DFT results

monoclinic C₂H₄P₄ (Cc, monoclinic), pressure: 3 GPa; MGGAC; CBM effective mass: 0.65 m_e
CaHF (Pmmn); LAK; CBM effective mass: 0.68 m_e
CaIrO3-type magnesium metasilicate, +1.2% axial strain in the [100] direction; HSE06; CBM effective mass: 0.38 m_e
trigonal YTaN₂O (P3₂21, trigonal); PBEsol; CBM effective mass: 0.50 m_e
monoclinic C₁₈H₁₆O₄S₂ (P2₁/c, monoclinic), pressure: 2 GPa; LDA; CBM effective mass: 6.48 m_e
hexagonal Mg₂In₂O₅ (P6₃/mmc, hexagonal); WC; CBM effective mass: 0.24 m_e
triclinic SnSiGeO₆ (P1, triclinic), +0.8% biaxial strain parallel to (010); PBEsol; CBM effective mass: 0.47 m_e
monoclinic C₄H₁₀F₄SnS₂ (P2₁/c, monoclinic); r2SCAN+rVV10+SOC; CBM effective mass: 2.52 m_e
BiSbSe3 (Cc); PBEsol (remark: doubtful: the gap is so narrow that the bands may be inverted); CBM effective mass: 0.50 m_e
trigonal ordered Ga₀.₅Al₁.₅BN₃ (P3m1, trigonal), pressure: 10 GPa; GLLB-SC; CBM effective mass: 0.43 m_e
trigonal SrBa₂As₂ (P3̄m1, trigonal); r2SCAN; CBM effective mass: 0.42 m_e
NaNbO2 (P-6m2); HISS+SOC; CBM effective mass: 0.91 m_e
triclinic ordered MgSn₀.₇₅Ge₀.₂₅As₂ (P1, triclinic), +1% axial strain in the [001] direction; LDA; CBM effective mass: 0.05 m_e
spinel magnesium orthogermanate, pressure: 10 GPa; HLE17; CBM effective mass: 0.38 m_e
cubic tin disulfide (Fd3̄m, cubic), pressure: 2 GPa; HSE06; CBM effective mass: 0.39 m_e
monoclinic sulfur trioxide (P2₁/c, monoclinic), -1% axial strain in the [001] direction; r2SCAN+D3(BJ); CBM effective mass: 0.79 m_e
tetragonal ScHf₂NbO₈ (I4̄m2, tetragonal); AM05; CBM effective mass: 1.09 m_e
monoclinic ordered Sr₀.₅Ca₀.₅Bi₂O₄ (Cm, monoclinic); LDA; CBM effective mass: 0.46 m_e
monoclinic AgBi₂S₃Cl (P2₁/m, monoclinic), -2% biaxial strain parallel to (001); PBEsol; CBM effective mass: 0.35 m_e
triclinic C₅H₇N₁₁O₆ (P1̄, triclinic); TM; CBM effective mass: 4.16 m_e
C4H4GaI3N2 (P-1), +1.6% biaxial strain in the (001) plane, other dimensions held; r2SCAN+D3(BJ); CBM effective mass: 5.14 m_e
ilmenite-type LiNbO3 (R-3), +2.25% uniaxial strain along [1-100]; mBEEF (remark: doubtful); CBM effective mass: 2.28 m_e
orthorhombic ordered In₀.₄Al₀.₆As₀.₆Sb₀.₄ (Imm2, orthorhombic); r2SCAN+D3(BJ); CBM effective mass: 0.09 m_e
monoclinic sodium hydrogen selenide (P2₁/m, monoclinic), +2.25% [001]/[010] shear strain; GLLB-SC; CBM effective mass: 0.35 m_e
tetragonal Ga₄P₃Bi (I4̄2m, tetragonal); LDA; CBM effective mass: 0.05 m_e
monoclinic ordered Mg₀.₅Zn₀.₂₅Hg₀.₂₅S₀.₂₅Se₀.₇₅ (Pm, monoclinic); r2SCAN; CBM effective mass: 0.14 m_e
orthorhombic ordered TlGaSe₁.₅S₀.₅ (Fmm2, orthorhombic); PBEsol; CBM effective mass: 0.32 m_e
Zr3Si5C8 (P3m1); r2SCAN; CBM effective mass: 0.32 m_e
monoclinic CuAgSc₂S₃Te (Cm, monoclinic); r2SCAN (remark: doubtful); CBM effective mass: 0.97 m_e
AgBGeSe4 (I-4); r2SCAN (remark: doubtful); CBM effective mass: 0.20 m_e
pyrite platinum pernitride, +1.5% strain along [001], no Poisson relaxation; LAK (remark: doubtful); CBM effective mass: 0.57 m_e
tetragonal ordered Sn₀.₇₅Si₀.₂₅O₂ (I4̄2m, tetragonal), in the Zr₃SiO₈ lattice; PBEsol; CBM effective mass: 0.17 m_e